Simulation summary

TaNbMo2Se8, sheet
functional: r2SCAN
work function: 5.6 eV

NiRu intermetallic (P4/mmm, no. 123), lattice parameters set to NiFe values
functional: LDA
magnetic moment: 0.0 μB per atom